Simulation summary

## orthorhombic Sc8Ru2Sn in Imm2
DFT-r2SCAN results
Bader volume averaged over Sc sites: 13.7 Å^3
Bader volume averaged over Ru sites: 41.8 Å^3
Bader volume averaged over Sn sites: 41.6 Å^3

## rhombohedral Mg3ZrCo8 in R3m
DFT-r2SCAN results
Bader volume averaged over Mg sites: 5.6 Å^3
Bader volume averaged over Zr sites: 14.3 Å^3
Bader volume averaged over Co sites: 16.3 Å^3

## double perovskite La2MgZrO6
DFT-r2SCAN results
Bader volume averaged over La sites: 18.1 Å^3
Bader volume averaged over Mg sites: 4.6 Å^3
Bader volume averaged over Zr sites: 9.7 Å^3
Bader volume averaged over O sites: 13.7 Å^3

## CsCuBeS2 in Cmme
DFT-r2SCAN results
Bader volume averaged over Cs sites: 34.8 Å^3
Bader volume averaged over Cu sites: 16.4 Å^3
Bader volume averaged over Be sites: 2.1 Å^3
Bader volume averaged over S sites: 29.5 Å^3